Calculated properties

near-interfacial oxygen vacancy in the GeO₂/Ge(001) system, a-GeO₂ side, 0.4 Å from interface 1, site with 2 Ge nearest neighbors / HSE06 (remark: one site in one model) / net spin moment of the cell at charge 0 0.00 μB / shortest Ge-Ge distance across the vacancy in charge state 0 2.68 Å
the gas-phase abstraction Mo(PhEt)2 + OH → Mo(cyclo[C(CH2CH2)CHCHCHCHCH])(PhEt) + H2O, PhEt: ethylbenzene / PBE0-D3(BJ) on a saddle from the learned potential OrbMol-v2 (remark: not checked against measurements; DFT didn't confirm this saddle) / ΔE_el(TS) vs. isolated reactants for the S = 1/2 path -22.4 kJ/mol
reaction Al(N(CH3)2)2(dmap)* → Al(N(CH3)2)2* + dmap* on Al/Cu-terminated η2-CuAl(001) (axes b < c < a), dmap: 1-dimethylamino-2-propoxide / rev-vdW-DF2 (remark: this method puts whole depositions too far uphill) / Δ_rE for separately adsorbed species 0.06 eV
gallium zinc oxide (amorphous, 1 Ga per 1 Zn), O atom (bonded to 2 Ga and 1 Zn; 3.04 Å from the defect) at an O vacancy holding one H (charge -1; as H on metal; the missing O was bonded to 2 Ga and 1 Zn; nearest metals Ga at 1.2 Å, Ga at 1.8 Å, Zn at 2.1 Å, Ga at 3.4 Å and Ga at 3.7 Å) / HSE06 on r2SCAN geometries (remark: such values missed their lab check; a learned potential made the glass; metals trap two of the electrons) / ¹⁷O quadrupole coupling constant (C_Q) 6.57 MHz
GaN, pair made of a Fe dopant on a Ga site and a B dopant on a Ga site, charge -1, spin 2, about C1 symmetry, nucleus: B with 4 N at 1.59 to 1.70 Å, part of the defect, 3.13 Å from the atom with the most spin / r2SCAN on HSE06 geometries (remark: in a test radical the isotropic part was over 25% off the all-electron value) / isotropic component of the boron-11 hyperfine interaction 0.20 MHz / A_dip(¹¹B) (A∥ = A_iso + 2A_dip) 0.76 MHz
Ag/Au(111) (single adatom, B step, triangular microfacet) / transition-state theory on RPBE with r2SCAN+rVV10's prefactor (remark: the same calculation in r2SCAN+rVV10 missed its lab check on barriers; only a scale, as the barrier is under 3 kT) / terrace diffusion hop rate per path at 25 °C 9.7e+10 s⁻¹ / terrace diffusion hop rate per path at 100 °C 1.6e+11 s⁻¹ / terrace diffusion hop rate per path at 250 °C 3e+11 s⁻¹ / terrace diffusion hop rate per path at 400 °C 4.2e+11 s⁻¹
β-phase Si₃N₄ (0001) surface with areal densities of 6.0 NH₂/nm² and 6.0 NH/nm², band of the antisymmetric B-H stretch of BH2 bonded to B and N (2 modes per cell) at the reacting site after the step N-H* + B2H6 → N-B2H5* + H2, 1.5 nm² surface cell / rev-vdW-DF2 (remark: not checked against measurements; the product may have lower forms) / IR intensity per cell with the field normal to the surface 1.8 km/mol
Mo2C (space group Pbcn), dissolved Zr, rich limits set by the pure elements or spontaneous vacancies, ignoring other compounds / RPBE on r2SCAN geometries (remark: the same calculation in r2SCAN missed its lab check) / Mo-rich equilibrium activation enthalpy of diffusion via V_Mo, with its most stable site as the zero of energy 5.00 eV / equilibrium activation energy for diffusion by the Mo vacancy mechanism, relative to its most stable site (C-rich limit) 4.73 eV
indium zinc oxide (amorphous, 2 In per 1 Zn), In atom (bonded to 6 O; 3.63 Å from the defect) at interstitial H (charge -1; as H on metal; nearest metals Zn at 2.0 Å, In at 2.0 Å, Zn at 2.0 Å, Zn at 2.3 Å and Zn at 3.1 Å) / LAK on r2SCAN geometries (remark: such values missed their lab check, which had only other elements; a learned potential made the glass; it may ionize in a larger cell; usually not the lowest form at this charge) / ¹¹⁵In quadrupolar coupling constant C_Q -284 MHz
AlN(0001), with three F for every four top Al atoms, surface Al atom (bonded to 3 N, and to C of the adsorbate; 1.8 Å below the adsorbate-free surface's top heavy atom) beside reacted ZnEt2 (split into C2H5Zn (on F) and C2H5 (on Al)), coverage 1.00 per nm² / r2SCAN ΔSCF on r2SCAN+rVV10 geometries (remark: its lab check passed, but had no case like this; the slab has an unscreened polarization field; other products may be lower) / relaxation contribution to the Al 2p3/2 chemical shift with respect to the substrate peak 0.08 eV
WZ Zn₀.₆₇Mg₀.₃₃O(0001) between Mo-terminated MoN(0001) plates with no voltage across them, 8 cation planes thick, ordered alloy with zigzag chains of the rarer cation, NiAs-type MoN strained to fit the film, single domain, at the interface that the polarization points toward / r2SCAN+rVV10 (remark: not checked against measurements; an interface reacted; the film reconstructed here) / interlayer spacing between the last cation layer of the film and the first electrode layer 2.36 Å / electrode rumpling (first atomic layer) 0.09 Å / Q_Bader/A of the electrode's nearer half 1.87 e/nm² / mean O Bader charge (outermost O sites of the film) -1.37 e / max. height of film O above the film's terminating cation layer 0.76 Å
YF₃(010) slab with one more YF₃ unit, reaction Y* + 3 F* + 2 CH4(g) → YF(CH3)2(g) + 2 HF(g) at the added Y atom (originally bonded to 6 F), 1.66 nm² supercell / RPBE//r2SCAN+rVV10 (remark: r2SCAN+rVV10 missed its lab check on which materials etch) / total reaction energy per atom removed 7.25 eV
monoclinic Ga₂O₃, pair made of a Sn dopant on a Ga site and a F dopant on an O site, charge state 0, O site with 3 Ga neighbours at 1.84–1.94 Å and Ga site with 6 O neighbours at 1.94–2.07 Å / r2SCAN (remark: such values missed their lab check) / initial-state O 1s core-level binding-energy shift relative to the perfect crystal (single atom 3.0 Å from the defect center, highest value among 3 inequivalent sites at that distance) 0.34 eV / initial-state O 1s core-level shift ΔE_B with respect to the perfect crystal for the atom at 3.3 Å from the defect centre 0.02 eV / initial-state O 1s core-level shift (CLS, binding-energy scale) from the perfect lattice for one atom in the shell 3.5 Å from the defect center, ranked 3rd of the shell's 3 site classes by decreasing value -0.22 eV / initial-state O 1s core-level binding energy shift relative to the pristine crystal for an atom 3.5 Å from the defect center (2nd highest value among 3 inequivalent site types at that distance) -0.13 eV / mean initial-state O 1s core-level shift (ΔBE) from the perfect lattice for 2 atoms in the shell 3.5 Å from the defect center, highest in value of the shell's 3 environments 0.08 eV / initial-state O 1s core-level shift ΔE_B with respect to the perfect crystal for the atom at 4.2 Å from the defect centre 0.12 eV
amorphous In-Ga-Zn oxide (In:Ga:Zn = 1:3:6), O atom (bonded to 1 Ga and 2 Zn; 2.95 Å from the defect) at an O vacancy (charge +2; the missing O was bonded to 1 Ga and 2 Zn; nearest metals Zn at 1.8 Å, Ga at 2.4 Å, Zn at 2.5 Å, Zn at 2.7 Å and Ga at 2.8 Å) / HSE06 on r2SCAN geometries (remark: such values missed their lab check; a learned potential made the glass; includes a lasting rearrangement of the glass) / ¹⁷O quadrupole coupling constant (C_Q) -5.67 MHz
antiferrodistortive SrTiO₃, Co dopant on a Ti site, charge 0, spin 1/2, about C1 symmetry, nucleus: Ti with 6 O at 1.89 to 2.04 Å, 3.89 Å from the atom with the most spin / DD-PBE0 on HSE06 geometries (remark: hardly checked against measurements for such a metal; some of the distortion may be the host's own) / isotropic HFCC of titanium-47 1.21 MHz / dipolar hyperfine constant T for ⁴⁷Ti (A∥ = a_iso + 2T) 0.29 MHz
α-quartz SiO₂(10-10) surface with 7.6 vicinal Si-OH groups per nm², etch step (*O)3Si(OH) + H2O(g) → (*O)2Si(OH)2 + *OH (H2O breaking the Si-O back bond, with a neighbouring group of the surface as the proton's relay), cell area 1.31 nm² / HSE06-D3(BJ)//r2SCAN+rVV10 with a ωB97M-V cluster correction (remark: r2SCAN+rVV10 missed its lab check on barriers) / E_a (from the adsorbed state) 2.70 eV / ΔE‡ measured from the separated reactants 2.08 eV / reverse activation energy 0.65 eV
clean AlSb (110) facet, neutral P atom on Sb's site, 1.61 nm² supercell / r2SCAN+rVV10 / average P–host bond length in the topmost atomic layer 2.35 Å / average phosphorus–host bond length (phosphorus in the second atomic layer) 2.42 Å / d_mean of the P–host bonds, P in the 3rd atomic layer 2.45 Å / mean P-host bond length, fourth atomic layer 2.44 Å / mean P-host bond distance (P in the 6th atomic layer) 2.44 Å
gallium zinc oxide (amorphous, 2 Ga per 1 Zn), O atom (bonded to 2 Ga and 1 Zn; 3.64 Å from the defect) (the higher in coupling of 2 such) at interstitial H (charge -1; as H on metal; nearest metals Zn at 1.6 Å, Ga at 1.9 Å, Ga at 2.9 Å, Ga at 2.9 Å and Ga at 3.0 Å) / r2SCAN (remark: such values missed their lab check; a learned potential made the glass; usually not the lowest form at this charge) / ¹⁷O quadrupole coupling constant (C_Q) 4.79 MHz / asymmetry parameter of the nuclear quadrupole interaction 0.46
amorphous In-Ga-Zn oxide (In:Ga:Zn = 4:1:1), In atom (with a share of the trapped electrons; neighbours O at 2.13, 2.23, 2.25 and 2.53 Å; nearest metal In at 2.96 Å; 1.79 Å from the defect) at an O vacancy (charge 0; the missing O was bonded to 4 In; nearest metals In at 1.8 Å, In at 2.1 Å, In at 2.2 Å, In at 2.8 Å and In at 3.5 Å) / r2SCAN (remark: not checked against measurements; a learned potential made the glass; includes a lasting rearrangement of the glass; with the core hole its sign may differ) / initial-state In 1s core-level binding energy shift relative to the In average in the defect-free film 0.56 eV / initial-state In 1s core-level shift (CLS) from the same atom's binding energy in the pristine structure 0.06 eV
Hf/Cu(111) (single adatom, B step, triangular microfacet) / transition-state theory on RPBE with r2SCAN+rVV10's prefactor (remark: the same calculation in r2SCAN+rVV10 missed its lab check on barriers; the adatom is metastable, as it's lower once it enters or rearranges the surface; only a scale, as the barrier is under 3 kT) / terrace diffusion hop rate per path at 25 °C 1.9e+11 s⁻¹ / terrace diffusion hop rate per path at 100 °C 2.9e+11 s⁻¹ / terrace diffusion hop rate per path at 250 °C 4.7e+11 s⁻¹ / terrace diffusion hop rate per path at 400 °C 6.2e+11 s⁻¹
Nb_2 on clean α-Al₂O₃(0001), lowest-energy structure found, unreacted with the surface / r2SCAN+rVV10 (remark: this method missed its lab check) / energy gain per atom on clustering of isolated adatoms (positive if clustering is favourable) 0.72 eV / ΔE for detaching one adatom to infinite separation on the surface 1.44 eV / energy per atom relative to the bulk metal 2.86 eV / E_b/n relative to isolated gas-phase atoms (positive = bound) 3.90 eV
Si (space group Fd-3m), interstitial As at the Lomer edge dislocation, Burgers vector 1/2⟨110⟩, line along ⟨110⟩, glide plane (001), core structure: 5/7 ring, one defect per 15.4 Å of line / HSE06 on r2SCAN geometries (remark: the same calculation in r2SCAN missed its lab check; the crystal between the cell's cores is strongly sheared) / defect–dislocation binding energy at midgap E_F, q = -1 at the core and q = 0 in the bulk, positive for attraction 3.10 eV / binding energy to the dislocation in charge state 0 (positive = attractive) 3.00 eV / binding energy to the dislocation in charge state -1 (positive = attractive) 3.33 eV
Ge, Sb-vacancy complex, at the measured lattice, charge -3, atom: Sb with 6 Ge at 2.66 to 3.28 Å, part of the defect / r2SCAN ΔSCF (remark: such values missed their lab check, which had only other elements; one k-point can split like atoms by about 0.3 eV) / ΔE_B(Sb 3d) relative to Sb_Ge (q = +1) -1.40 eV / initial-state component of the Sb 3d XPS chemical shift, referenced to antimony substituting for germanium in the +1 charge state -1.39 eV / final-state contribution to the Sb 3d core-level shift relative to Sb on the Ge site in charge state +1 -0.01 eV
subsurface interstitial F under the Al-terminated γ-TiAl(110) surface, indices of the four-atom cell, the most weakly bound atom of an adsorbed layer of 10.2 F atoms/nm² (7 per cell), with the others left on the surface, most stable site 2.15 to 5 Å deep / BEEF-vdW on rescaled rev-vdW-DF2 geometries (remark: the same calculation in rev-vdW-DF2 missed its lab check on pure metals) / energy with respect to surface-adsorbed F 2.71 eV